Calculated properties

| compound | symmetry | system | method | remark | result |
|---|---|---|---|---|---|
| tetragonal Be₃MnCoZn₃ | P4̄m2 | [110]–[001] shear strain: +4.5% | LDA | - | mean distance to the nearest neighbour 2.343 Å; shortest distance from Be to its first shell of neighbours 2.300 Å; longest distance from Be to its first shell of neighbours 2.550 Å |
| monoclinic ordered Hf₀.₅Ti₀.₅O₂ | Pc | in the unit cell of HfZrO₄ | PBE | - | mean distance to the nearest neighbour 1.943 Å; mean distance from the Ti site to its 7 nearest neighbours 2.174 Å |
| PdNiGe2 | P21/m | on the lattice of PdNiSi2 | PBEsol | - | mean distance to the nearest neighbour 2.332 Å; mean distance from the Ge site to its first shell of neighbours 2.453 Å |
| rhombohedral Ga₃ScO₆ | R3 | in the unit cell of Ga₃AlO₆ | PBE | - | mean distance to the nearest neighbour 1.917 Å; mean distance from the Sc site to its 6 nearest neighbours 2.081 Å |
| Sr2TiRuO6 | P4/mmm | on the lattice of Sr2HfRuO6 | PBE | - | mean distance to the nearest neighbour 2.185 Å; mean distance from the Ti site to its 6 nearest neighbours 2.015 Å |
| Ta4V3C7 | R-3m | +4.5% shear strain between [1-100] and [0001] | PBE | - | mean distance to the nearest neighbour 2.141 Å; shortest distance from V to its first shell of neighbours 2.097 Å; longest distance from V to its first shell of neighbours 2.199 Å |
| cubic CaF₂ | Fm3̄m | [001]–[110] shear strain: +2.25% | PBEsol | - | mean distance to the nearest neighbour 2.328 Å; shortest distance from F to its first shell of neighbours 2.328 Å; longest distance from F to its first shell of neighbours 2.365 Å |
| Mo₂ReS₅Se | - | 2D form, biaxial in-plane strain ε = +0.8% | PBE | - | mean distance to the nearest neighbour 2.415 Å; height between the outermost atoms 3.229 Å; shortest distance from Se to its first shell of neighbours 2.551 Å; longest distance from Se to its first shell of neighbours 2.553 Å |
| orthorhombic Ta₂O₅ | Pbam | [100]–[010] shear strain: +2.4% | PBEsol | - | mean distance to the nearest neighbour 1.864 Å; shortest distance from O to its first shell of neighbours 1.818 Å; longest distance from O to its first shell of neighbours 2.046 Å |
| rhombohedral Sb₈Te₉ | R3̄m | in the unit cell of Bi₈Te₉ | PBE+D3(BJ) | - | mean distance to the nearest neighbour 3.062 Å; mean distance from the Sb site to its first shell of neighbours 3.101 Å |
| Hf2Zr3N5 | I4/mmm | on the lattice of Hf2Ti3N5 | PBEsol | - | mean distance to the nearest neighbour 2.157 Å; mean distance from the Zr site to its 6 nearest neighbours 2.177 Å |
| rhombohedral Sr₂N | R3̄m | +1% axial strain along [0001] at fixed cross-section | PBEsol | - | mean distance to the nearest neighbour 2.584 Å; shortest distance from N to its first shell of neighbours 2.584 Å; longest distance from N to its first shell of neighbours 2.584 Å |
| trigonal ordered W₀.₇₅Mo₀.₂₅S₁.₇₅Se₀.₂₅ | P3m1 | -1.5% axial strain along [11̄00] at fixed cross-section | PBE+D3(BJ) | - | mean distance to the nearest neighbour 2.405 Å; shortest distance from S to its first shell of neighbours 2.383 Å; longest distance from S to its first shell of neighbours 2.409 Å |
| tetragonal PbZnTe₂ | P4̄m2 | in the unit cell of HgZnTe₂ | PBEsol | - | mean distance to the nearest neighbour 2.633 Å; mean distance from the Pb site to its 4 nearest neighbours 2.941 Å |
| rutile GeO₂ | - | under biaxial strain of +2% in the (001) plane, other dimensions fixed | PBEsol | - | mean distance to the nearest neighbour 1.899 Å; shortest distance from O to its first shell of neighbours 1.899 Å; longest distance from O to its first shell of neighbours 1.969 Å |
| cubic Li₂PdCd | Fm3̄m | in the unit cell of Li₂PdAg | LDA | - | mean distance to the nearest neighbour 2.562 Å; mean distance from the Cd site to its 8 nearest neighbours 2.562 Å |
| ferroelectric LiTaO3 | R3c | +1.5% uniaxial strain along [11-20], other dimensions held | PBE | - | mean distance to the nearest neighbour 1.956 Å; shortest distance from Ta to its first shell of neighbours 1.919 Å; longest distance from Ta to its first shell of neighbours 2.110 Å |
| HfSnSe₂Te₂ | - | 2D form, biaxial in-plane strain ε = +2.4% | PBE | - | mean distance to the nearest neighbour 2.789 Å; height between the outermost atoms 3.642 Å; shortest distance from Te to its first shell of neighbours 2.918 Å; longest distance from Te to its first shell of neighbours 3.041 Å |
| trigonal Ni₂AuInSb | P3m1 | in the unit cell of Ni₂CuInSb | PBEsol | - | mean distance to the nearest neighbour 2.518 Å; mean distance from the Au site to its 11 nearest neighbours 2.775 Å |
| ordered Cd₀.₂₅Zn₀.₇₅O | - | 2D form | PBEsol | - | mean distance to the nearest neighbour 1.980 Å; height between the outermost atoms 1.249 Å; lattice constant a 4.084 Å; lattice constant b 7.564 Å; mean distance from the Zn site to its 4 nearest neighbours 2.027 Å |
| monoclinic ordered W₀.₂₅Mo₀.₇₅S₀.₇₅Te₁.₂₅ | Cm | [010]–[001] shear strain: +1.2% | r2SCAN+rVV10 | - | mean distance to the nearest neighbour 2.530 Å; shortest distance from W to its first shell of neighbours 2.381 Å; longest distance from W to its first shell of neighbours 2.381 Å |
| monoclinic Co₂Ni₃Cu₂ | Cm | +1.6% axial strain along [001] at fixed cross-section | PBEsol | - | mean distance to the nearest neighbour 2.442 Å; shortest distance from Cu to its first shell of neighbours 2.456 Å; longest distance from Cu to its first shell of neighbours 2.586 Å |
| Sb₂Te₃ | - | 2D form, biaxial in-plane strain ε = +1.5% | PBEsol | - | mean distance to the nearest neighbour 3.019 Å; height between the outermost atoms 7.224 Å; shortest distance from Sb to its first shell of neighbours 2.988 Å; longest distance from Sb to its first shell of neighbours 3.144 Å |
| PrRu3B2 | P6/mmm | -3% biaxial strain in the (0001) plane, other dimensions held | PBEsol | - | mean distance to the nearest neighbour 2.266 Å; shortest distance from Ru to its first shell of neighbours 2.129 Å; longest distance from Ru to its first shell of neighbours 2.129 Å |
| MoPtNi | Imm2 | +2% uniaxial strain along [001], other dimensions held | PBEsol | - | mean distance to the nearest neighbour 2.642 Å; shortest distance from Pt to its first shell of neighbours 2.651 Å; longest distance from Pt to its first shell of neighbours 2.713 Å |
| TaWTe4 | - | sheet | PBE | - | mean distance to the nearest neighbour 2.760 Å; height between the outermost atoms 3.809 Å; lattice constant a 3.620 Å; lattice constant b 6.271 Å; mean distance from the Te site to its 3 nearest neighbours 2.783 Å |
| MnCoSn4 | I422 | +2.25% biaxial strain in the (110) plane, other dimensions held | PBE | doubtful | mean distance to the nearest neighbour 2.813 Å; shortest distance from Mn to its first shell of neighbours 2.747 Å; longest distance from Mn to its first shell of neighbours 2.864 Å |
| CdSeMoO₆ | - | 2D form, biaxial in-plane strain ε = +3% | r2SCAN | - | mean distance to the nearest neighbour 1.808 Å; height between the outermost atoms 7.654 Å; shortest distance from Cd to its first shell of neighbours 2.245 Å; longest distance from Cd to its first shell of neighbours 2.245 Å |
| trigonal MgSn₂O₃ | P3m1 | in the unit cell of MgZn₂O₃ | PBEsol | - | mean distance to the nearest neighbour 1.964 Å; mean distance from the Sn site to its 4 nearest neighbours 2.114 Å |
| tetragonal Nb₃Si | I4̄ | under biaxial strain of -2.25% in the (001) plane, other dimensions fixed | PBE | - | mean distance to the nearest neighbour 2.564 Å; shortest distance from Si to its first shell of neighbours 2.577 Å; longest distance from Si to its first shell of neighbours 3.131 Å |
| rhombohedral Mg₃Zn₄S₂Se₅ | R3m | [11̄00]–[0001] shear strain: +2.25% | PBE | - | mean distance to the nearest neighbour 2.467 Å; shortest distance from Se to its first shell of neighbours 2.478 Å; longest distance from Se to its first shell of neighbours 2.597 Å |
| trigonal Te | P3121 | +2% uniaxial strain along [1-100], other dimensions held | PBE+D3(BJ) | - | mean distance to the nearest neighbour 2.924 Å; shortest distance from Te to its first shell of neighbours 2.921 Å; longest distance from Te to its first shell of neighbours 2.928 Å |